1. a Si dangling bond (backed by three O) with P in place of the Si near the interface of SiO2 on Si(110), 4.3 Å into the amorphous SiO2 from interface 2: HSE06 (remark: one site in one model; not checked against measurements) passivation reaction energy (negative if exothermic) exchanging atoms with black P and Si (Fermi level at mid-gap of Si) 0.84 eV
2. Si dangling bond (backed by two O and one Si) with P in place of the Si near the interface of SiO2 on Si0.75Ge0.25(110) strained to Si, within non-crystalline SiO₂, 1.4 Å from interface no. 1: HSE06 (remark: one site in one model; not checked against measurements) passivation reaction energy (negative if exothermic) exchanging atoms with black P and Si (Fermi level at mid-gap of Si0.75Ge0.25) 0.49 eV
3. a Si dangling bond (backed by three C) with P in place of the Si near the interface of SiO2 on the polar faces of 4H-SiC (model 3), 0.7 Å into the 4H-SiC from interface 1, the Si face, (0001), of 4H-SiC against SiO2: r²SCAN (remark: one site in one model; not checked against measurements) passivation reaction energy (negative if exothermic) exchanging atoms with black P and Si (Fermi level at mid-gap of 4H-SiC) -0.21 eV